Q: What does r2SCAN+rVV10 give for N₂O adsorbed on bare rutile-phase SnO₂(110) (molecularly adsorbed at 0.78 per nm²)?
A: The shortest N_ads–Sn_surf bond distance is 2.44 Å, the largest change in N-O bond length on adsorption is -0.020 Å and the largest change in N-N bond length on adsorption is 0.003 Å.